Task: estimate the ωB97M-V//ωB97X-D3(BJ) result for the gas-phase dissociative electron attachment e⁻ + PH2(NHMe) → PH2⁻ + NHMe (remark: not checked against measurements).
Answer: Eth (thermochemical, 0 K) 1.86 eV

Task: estimate the ωB97M-V//ωB97X-D3(BJ) result for the gas-phase ion-pair formation e⁻ + Mo(O)Me → MoO⁺ + CH3⁻ + e⁻ (remark: not checked against measurements; a ground state's spin is unsure).
Answer: Eth (thermochemical, 0 K) 10.37 eV

Q: What does ωB97M-V//ωB97X-D3(BJ) give for the gas-phase dissociative electron attachment e⁻ + ZnMe(NHMe) → ZnMe + NHMe⁻ (remark: not checked against measurements)?
A: The Eth (thermochemical, 0 K) is 2.86 eV.

Q: What does ωB97M-V//ωB97X-D3(BJ) give for the gas-phase dissociative electron attachment e⁻ + MgCp2 → MgCp + Cp⁻ (remark: not checked against measurements)?
A: The Eth (thermochemical, 0 K) is 1.74 eV.

Task: estimate the CCSD(T)//ωB97X-D3(BJ) result for the gas-phase dissociative ionization e⁻ + WMe → W⁺ + CH3 + 2 e⁻ (remark: not checked against measurements).
Answer: Eth (thermochemical, 0 K) 10.23 eV

Q: What does CCSD(T)//ωB97X-D3(BJ) give for the gas-phase dissociative electron attachment e⁻ + ZnCl(O2CH) → ZnCl⁻ + O2CH (remark: not checked against measurements)?
A: The Eth (thermochemical, 0 K) is 2.59 eV.

Task: estimate the B2GP-PLYP-D3(BJ)//ωB97X-D3(BJ) result for the gas-phase dissociative electron attachment e⁻ + InBr3(NHMe2) → InBr2(NHMe2) + Br⁻ (remark: not checked against measurements).
Answer: Eth (thermochemical, 0 K) 0.31 eV

Task: estimate the ωB97M-V//ωB97X-D3(BJ) result for the gas-phase dissociative electron attachment e⁻ + NiCl2(thf) → NiCl2⁻ + THF (thf: tetrahydrofuran) (remark: not checked against measurements).
Answer: Eth (thermochemical, 0 K) -1.90 eV

Q: What does B2GP-PLYP-D3(BJ)//ωB97X-D3(BJ) give for the gas-phase ion-pair formation e⁻ + InBr3(NCMe) → InBr3⁻ + MeCN⁺ + e⁻ (NCMe: acetonitrile) (remark: not checked against measurements)?
A: The Eth (thermochemical, 0 K) is 10.54 eV.

Task: estimate the r2SCAN-D4//ωB97X-D3(BJ) result for the gas-phase dissociative ionization e⁻ + Zr(NMe2)2(OH) → Zr(NMe2)(OH) + NMe2⁺ + 2 e⁻ (remark: not checked against measurements; a ground state's spin is unsure; the ion is taken intact, though it has a lower isomer).
Answer: Eth (thermochemical, 0 K) 12.45 eV

Task: estimate the CCSD(T)//ωB97X-D3(BJ) result for the gas-phase DI channel e⁻ + CHClI2 → 2e⁻ + CHClI⁺ + I.
Answer: Eth (thermochemical, 0 K) 9.84 eV

Task: estimate the B2GP-PLYP-D3(BJ)//ωB97X-D3(BJ) result for the gas-phase dissociative electron attachment e⁻ + SbEt3 → SbEt2⁻ + C2H5 (remark: not checked against measurements).
Answer: Eth (thermochemical, 0 K) 1.39 eV

Task: estimate the r2SCAN-D4//ωB97X-D3(BJ) result for WCl3⁻ formation through loss of neutral OH in DEA to gaseous WCl3(OH) (remark: not checked against measurements).
Answer: Eth (thermochemical, 0 K) 2.50 eV

Q: What does B2GP-PLYP-D3(BJ)//ωB97X-D3(BJ) give for the gas-phase dissociative ionization e⁻ + RuCpCl → RuCl⁺ + Cp + 2 e⁻ (remark: not checked against measurements)?
A: The Eth (thermochemical, 0 K) is 12.95 eV.

Q: What does CCSD(T)//ωB97X-D3(BJ) give for the gas-phase ion-pair formation e⁻ + MeSO3H → CH3SO3⁺ (rearranged) + H⁻ + e⁻ (parent molecule: methanesulfonic acid) (remark: not checked against measurements)?
A: The Eth (thermochemical, 0 K) is 12.45 eV.

Task: estimate the ωB97M-V//ωB97X-D3(BJ) result for the NH2⁻ + ScBr2 fragmentation channel in DEA to gaseous ScBr2(NH2) (remark: not checked against measurements).
Answer: Eth (thermochemical, 0 K) 3.59 eV